At the HSE06 hybrid DFT level, Bi2Ca2Sr (P-3m1) shows a theoretical band-gap energy of 1.44 eV.

When ZnGa2Se4 (phase not stated) is measured, the band gap is 2.2 eV (298 K, approximate). According to G0W0 with spin-orbit coupling, zinc gallium selenide (Pmm2) has a theoretical band-gap energy of 1.65 eV.

At the r2SCAN meta-GGA level, Re3BeAlSi4 (Imm2) shows a theoretical band-gap energy of 0.09 eV.

According to r2SCAN meta-GGA, O6ScY3 (Ia-3) has a theoretical band-gap energy of 4.33 eV.